{"compound": "a Si dangling bond (backed by three O) near the interface of SiO2 on the polar faces of 4H-SiC", "system": "4.6 Å into the amorphous SiO2 from interface 1, the Si face, (0001), of 4H-SiC against SiO2, total charge 0, reaction: Si-Cl + H2O → Si-OH + HCl", "method": "HISS + transition-state theory with a kT/h prefactor", "remark": "one path at one site in one model; the bonds that change differ from those named; an end point may not be fully relaxed; the path dips below its end; the products have a lower arrangement; not checked against measurements", "log10 of the zero-point-corrected reverse rate per second (at 125 °C)": -5.9, "log10 of the zero-point-corrected reverse rate per second (at 400 °C)": 2.0}
{"compound": "P42/nmc tetragonal Hf₀.₅Zr₀.₅O₂ containing 18.8% cerium on the metal sites", "system": "stress-free, one quasi-random Hf13Zr13Ce6O64 cell", "method": "r²SCAN+rVV10", "remark": "the tetragonal cell is distorted, and is tetragonal only on average", "effective coordination number of Ce": 7.6, "mean bond length of Ce [Å]": 2.311, "effective coordination number of Hf": 6.5, "mean bond length of Hf [Å]": 2.124, "effective coordination number of Zr": 6.9, "mean bond length of Zr [Å]": 2.167}
{"compound": "free pair of neutral magnesium and tellurium atoms", "system": "lowest electronic state found, relative to the separate atoms", "method": "scalar-relativistic LDA", "remark": "not checked against measurements", "interaction energy (0.2 Å apart) [eV]": 10984.5, "interaction energy (0.25 Å apart) [eV]": 6768.9, "interaction energy (0.3 Å apart) [eV]": 4500.2, "interaction energy (0.35 Å apart) [eV]": 3136.4, "interaction energy (0.45 Å apart) [eV]": 1602.9, "interaction energy (0.5 Å apart) [eV]": 1184.2}
{"compound": "gaseous CuCl(OH)", "system": "name: chloro(hydroxo)copper", "method": "PBE0-D3(BJ)//ωB97X-D3(BJ)", "remark": "not checked against measurements", "vertical ionization energy [eV]": 10.67}
{"compound": "gaseous SrCl2", "system": "name: strontium dichloride", "method": "B2GP-PLYP-D3(BJ)//ωB97X-D3(BJ)", "remark": "not checked against measurements", "vertical ionization energy [eV]": 10.23, "adiabatic ionization energy [eV]": 9.27, "vertical electron affinity [eV]": 0.97, "adiabatic electron affinity [eV]": 1.11, "anion vertical detachment energy [eV]": 1.24}
{"compound": "one Co adatom on freestanding monolayer h-BN with a ring vacancy of six atoms whose 6 edge atoms each bear one H", "method": "HSE06+rVV10 on r²SCAN+rVV10 geometries", "remark": "not checked against measurements; assumes that the spin changes freely", "barrier to pass through the sheet from where it lands [eV]": 0.82}
{"compound": "Rh(111) (clean surface)", "system": "C atom (bonded to H, C and N, and to Rh of the surface; one of 2 alike) of intact adsorbed pyrrole, coverage 1.01 per nm²", "method": "r²SCAN+rVV10", "bond length C-H [Å]": 1.08, "bond length C-C [Å]": 1.43, "bond length C-N [Å]": 1.45, "bond length C-Rh (to the surface) [Å]": 2.11, "height above the adsorbate-free surface's top heavy atom [Å]": 2.1}
{"compound": "first intermediate in the aqueous cleavage of the Ge-S bond of Ge(OH)3-SGeH3 (a cluster model of sulfur-passivated germanium) by H2O2 (keeping its O-O bond)", "system": "3 further explicit waters, etchant at 1 mol/L, associative path; at this point: adduct", "method": "ωB97M-V/SMD//B3LYP-D4", "Ge-S Wiberg bond order (bond to the leaving group)": 0.89, "intrinsic atomic orbital charge on the central Ge [e]": 1.48, "intrinsic atomic orbital charge on the leaving S [e]": -0.50}
{"compound": "S-doped W(100) (one substitutional dopant, site 3.1 Å below the surface)", "method": "BEEF-vdW on rescaled rev-vdW-DF2 geometries", "remark": "the same calculation in rev-vdW-DF2 missed its lab check on pure metals", "substitution energy (S taken from gaseous H2S minus H2, W returned to solid W) [eV]": 2.34, "segregation energy (from the like site 4.6 Å deep, negative if this site is favored) [eV]": -0.68}
{"compound": "heterostructure of monolayer SnSe₂ on polar monolayer CuInP₂Se₆", "system": "√3×√3 on 1×1 cells, rotated by 30°, the polar layer strained to fit, as the polar layer's dipole switches from away from SnSe2 to toward it", "method": "optB86b-vdW", "remark": "not checked against measurements", "change in energy [meV/Å²]": -0.88, "change in the electrostatic potential step (vacuum above minus below) [V]": 0.543, "change in the conduction band offset (SnSe2's edge minus the polar layer's) [eV]": -0.215, "change in the mean electrostatic potential at SnSe2's atoms relative to the polar layer's [V]": 0.245}
{"compound": "dissociative electron attachment to gas-phase (CF₃)₂CHOH yielding (CF₃)₂COH⁻ + H", "system": "parent molecule: hexafluoroisopropanol", "method": "ωB97M-V//ωB97X-D3(BJ)", "remark": "not checked against measurements", "thermochemical threshold energy at 0 K [eV]": 1.94}
{"compound": "amorphous InGaZnO₄ with a low mass density of 5.53 g cm⁻³", "system": "O atom (bonded to 3 In and 1 Ga at 1.86 to 2.29 Å), defect-free, quenched sample 1", "method": "LAK on r²SCAN geometries", "remark": "such values missed their lab check; a learned potential made the glass", "quadrupole coupling C_Q of ¹⁷O [MHz]": -2.38}
{"compound": "NH₃ adsorbate on the aluminum-terminated (001) face of θ-CuAl₂", "method": "detailed balance with unit sticking on optB88-vdW//rev-vdW-DF2", "remark": "the same calculation in rev-vdW-DF2 missed its lab check on binding energies", "log10 of the desorption rate constant in s⁻¹ (200 °C)": 6.7, "log10 of the desorption rate constant in s⁻¹ (300 °C)": 8.2, "log10 of the desorption rate constant in s⁻¹ (400 °C)": 9.2}
{"compound": "4H-SiC(0001), with one H on each top Si atom, after adsorbing 2.0 HCl per nm²", "system": "0.98 nm² cell", "method": "r²SCAN+rVV10", "remark": "a rebuilt layer, which a real surface needn't reach; from a provisional projection; on the hexagonally stacked one of this polytype's two terraces", "mean ICOHP of the intact back bonds to C before the modification (surface Si bonded to 1 Cl of the added atoms) [eV]": -7.02, "mean ICOHP of the intact back bonds to C after the modification (surface Si bonded to 1 Cl of the added atoms) [eV]": -7.28}
{"compound": "clean a-HfO₂", "system": "reaction Hf(OCH3)4* + 4 H* (on O) → Hf vacancy holding 4 H + Hf(OCH3)4(g) at a top Hf atom (originally bonded to 5 O), 1.19 nm² cell", "method": "rev-vdW-DF2//r²SCAN+rVV10", "remark": "not checked against measurements; a state may be metastable; one patch of a glass that a learned potential made", "desorption energy of the etch product [eV]": 2.83}
{"compound": "polar dissociation of an isolated POF₂ molecule to PF₂⁺ and O⁻ by electron impact", "method": "r²SCAN-D4//ωB97X-D3(BJ)", "remark": "not checked against measurements", "thermochemical threshold energy at 0 K [eV]": 12.86}
{"compound": "free pair of neutral sulfur and cobalt atoms", "system": "lowest electronic state found", "method": "scalar-relativistic r²SCAN", "highest occupied orbital energy (1.1 Å apart) [eV]": -5.23, "highest occupied orbital energy (1.2 Å apart) [eV]": -4.91, "highest occupied orbital energy (1.3 Å apart) [eV]": -5.32, "highest occupied orbital energy (1.4 Å apart) [eV]": -5.56, "highest occupied orbital energy (1.5 Å apart) [eV]": -5.56, "highest occupied orbital energy (1.6 Å apart) [eV]": -5.55}
{"compound": "the reaction N2H4* → NH2NH* + H* on Ir(111) precovered with 13.6 F per nm²", "system": "1.03 nm² cell", "method": "RPBE//rev-vdW-DF2", "remark": "any barrier to entering the layer is left out", "energy of the transition state relative to the gas-phase reactant [eV]": -0.72}
{"compound": "gaseous TiCl3(StBu)", "system": "name: (tert-butanethiolato)trichlorotitanium", "method": "PBE0-D3(BJ)//ωB97X-D3(BJ)", "remark": "not checked against measurements", "vertical ionization energy [eV]": 9.25, "vertical electron affinity [eV]": 2.19, "adiabatic electron affinity [eV]": 2.62, "anion vertical detachment energy [eV]": 2.94}
{"compound": "amorphous In-Ga oxide (In:Ga = 3:1)", "system": "O atom (bonded to 4 In; 2.47 Å from the defect) at an O vacancy (charge +2; the missing O was bonded to 2 In and 1 Ga; nearest metals In at 2.4 Å, In at 2.5 Å, Ga at 3.0 Å, In at 3.2 Å and Ga at 3.4 Å)", "method": "r2SCAN meta-GGA", "remark": "not checked against measurements; a learned potential made the glass; without the cell's charged background, about 0.2 eV higher per unit of positive charge; with the core hole its sign may differ", "initial-state O 1s binding-energy shift (relative to its element's mean in the defect-free film) [eV]": 0.21, "initial-state O 1s binding-energy shift (relative to the same atom without the defect) [eV]": 0.31}
{"compound": "orthorhombic nickel monosilicide", "space_group": "Pnma", "system": "phosphorus trapped by the nickel vacancy", "method": "r²SCAN+rVV10 on rescaled r²SCAN geometries", "remark": "not checked against measurements", "log10 of the vacancies per host atom needed to trap half of the P (100 °C)": -28.0, "log10 of the vacancies per host atom needed to trap half of the P (400 °C)": -15.8, "log10 of the vacancies per host atom needed to trap half of the P (800 °C)": -10.2}
{"compound": "an isolated pair of neutral Y and Pb atoms", "system": "lowest electronic state found, relative to the separate atoms", "method": "scalar-relativistic ωB97M-V", "remark": "not checked against measurements", "interaction energy (0.35 Å apart) [eV]": 10782.9, "interaction energy (0.4 Å apart) [eV]": 7436.6, "interaction energy (0.45 Å apart) [eV]": 5213.5, "interaction energy (0.5 Å apart) [eV]": 3728.9, "interaction energy (0.6 Å apart) [eV]": 2053.4, "interaction energy (0.7 Å apart) [eV]": 1210.9}
{"compound": "surface reaction MoO(CH₃)Cl_ads → Mo(CH₃)Cl_ads + O_ads on single-crystal Mo(110)", "method": "rev-vdW-DF2", "Mo-O distance in the transition state (breaking bond) [Å]": 2.75, "magnitude of the transition state's imaginary frequency (rigid slab) [cm-1]": 11, "net Bader charge on the adsorbate in the transition state [e]": -1.37, "zero-point correction to the forward barrier [eV]": -0.01}
{"compound": "cubic BAs", "space_group": "F-43m", "system": "Si on B's site, in the growth that favours it most, with chemical potentials relative to the elements of -0.33 eV for Si and -0.24 eV for B", "method": "r²SCAN with HSE06 band edges + a hydrogenic model with r²SCAN's band mass", "remark": "not checked against measurements", "formation energy with Fermi level at valence band top (charge 0) [eV]": 2.65}
{"compound": "gas-phase abstraction Ir(EtCp)(cod) + OH → Ir(cyclo[C(CHCH3)CHCHCHCH])(cod) + H2O", "system": "cod: 1,5-cyclooctadiene", "method": "transition-state theory with Eckart tunneling on ωB97M-V//ωB97X-D3(BJ)", "remark": "not checked against measurements; overstated, as the saddle lies below the reactants", "log10 of the reaction probability per collision (100 °C, high-pressure limit)": -2.3, "log10 of the reaction probability per collision (200 °C, high-pressure limit)": -2.7, "log10 of the reaction probability per collision (300 °C, high-pressure limit)": -2.9, "log10 of the reaction probability per collision (400 °C, high-pressure limit)": -3.1}
{"compound": "Σ5 (430)/(100)[001] asymmetric tilt grain boundary in fluorite NiSi2", "method": "r2SCAN meta-GGA", "remark": "not checked against measurements", "grain boundary energy [J/m²]": 1.066, "excess volume per area [Å]": 0.34}
{"compound": "SiOCH model surface of methylated a-SiO₂ (2.8 Si-CH₃/nm², 1.4 OH/nm²)", "system": "RuO4 adsorbed on a full inhibitor layer of octylphosphonic acid (bound by OctPO3H2 + OH* → PC8H18O3* + H2O; 0.7 per nm²), 1.45 nm² cell", "method": "HSE06-D3(BJ)//r²SCAN+rVV10", "remark": "not checked against measurements; one patch of a glass that a learned potential made; the slab may have a lower form", "molecular adsorption energy (negative if bound) [eV]": -0.49}
{"compound": "reaction NH* → H* + N* on Mo/Si-terminated tetragonal MoSi2(110)", "method": "rev-vdW-DF2", "N-H distance in the transition state (breaking bond) [Å]": 1.44, "magnitude of the transition state's imaginary frequency (rigid slab) [cm-1]": 1286, "net Bader charge on the adsorbate in the transition state [e]": -1.78, "zero-point correction to the forward barrier [eV]": -0.17}
{"compound": "layered hexagonal ZnO doped with 41.7 cat% Be, held flat", "system": "stress-free, one quasi-random Zn28Be20O48 cell", "method": "r²SCAN+rVV10", "remark": "not checked against measurements", "energy relative to the wurtzite phase [meV per formula unit]": 222.6}
{"compound": "cubic scandium trialuminide", "space_group": "Pm3̄m", "system": "freestanding 0.94-nm-thick (111)-oriented thin film, 4 atomic layers", "method": "r2SCAN meta-GGA", "remark": "not checked against measurements", "excess energy over the bulk crystal (0 K) [eV/atom]": 0.310, "excess energy per nominal surface area (0 K) [J/m²]": 1.38}
{"compound": "amorphous In-Ga-Zn oxide (In:Ga:Zn = 1:3:2)", "system": "O atom (neighbours Ga at 1.82 Å (which has 4 O), Zn at 1.94 Å (4 O), Ga at 1.97 Å (4 O); 2.6 Å from the defect) at interstitial H (charge -1; as H on metal; nearest metals Ga at 1.6 Å, Zn at 1.8 Å, Ga at 3.0 Å, Ga at 3.3 Å and Zn at 3.4 Å)", "method": "HSE06 on r²SCAN geometries", "remark": "such values missed their lab check; a learned potential made the glass; usually not the lowest form at this charge", "quadrupole coupling C_Q of ¹⁷O [MHz]": 6.58, "field-gradient asymmetry η": 0.38}
{"compound": "Pca2₁ Hf₀.₅Zr₀.₅O₂ with 18.8% Ti on the cation sites", "system": "stress-free, one quasi-random Hf13Zr13Ti6O64 cell, single domain, axis 1 the long one and 3 along the polarization as counted from fluorite", "method": "r2SCAN meta-GGA", "remark": "not checked against measurements", "piezoelectric constant d33,f of a clamped film (along c) [pm/V]": -7.23}